crystal & symmetry & system & functional & remark & magnetization M [μ_B/atom] & experimental value \\
\hline
CdCr2Se4 & Fd-3m & on the lattice of CdCr2S4 & BLYP & - & 0.85 & unstrained CdCr2Se4 (spinel, Fd-3m): saturation moment per atom = 0.854 μB \\
Al₃Ni₂CoRu₂ & R3m & +3% axial strain along [11̄00] at fixed cross-section & GGA-PBEsol & - & 0.32 & - \\
AlFeBi₂O₆ & P4/mmm & - & PBEsol+SOC & - & 0.15 & - \\
OsBaF₆ & R3̄m & external pressure of 10 GPa & B3LYP & - & 0.25 & - \\
Bi₂Ni₂ScCe & P4̄m2 & at the lattice parameters of LaCeNi₂Bi₂ & r²SCAN & - & 0.16 & - \\
NpIr2Si2 & P4/nmm & +2.25% uniaxial strain along [001] & r²SCAN & not the ground state & 0.73 & - \\
CoNiRu6 & Cmmm & on the lattice of CoNiCu6 & r²SCAN & - & 0.78 & - \\
PdNiCo₈ & P3m1 & - & rMS-RPBEl & - & 1.50 & - \\
NiIrFeNb & Pmmm & - & DFT-LDA & - & 0.39 & - \\
IrPd₆Fe & P4/mmm & - & GGA-PBEsol & doubtful & 0.41 & - \\
Cr₂P₂O₇ & P2₁/c & - & GGA-PBEsol & - & 0.73 & - \\
Pd₂USi₂ & I4/mmm & (001) plane strained biaxially by +3.6%, remaining dimensions unchanged & HSE & - & 0.00 & - \\